First-principles data

We ran r2SCAN+rVV10 on MoCl₅ on bare θ-phase TaN(0001) terminating in Ta (coverage 1.12 per nm², reacted: split into MoCl2 (on Ta) and 3 × Cl (on Ta), 3 Mo-Cl bonds opened) (remark: the surface is metastable, as it has a lower form) and found that its net Bader charge on the adsorbate's original atoms is -3.06 e, its work function change on adsorption is -0.29 eV and its magnitude of the adsorbate's Hirshfeld spin moment is 0.00 μB.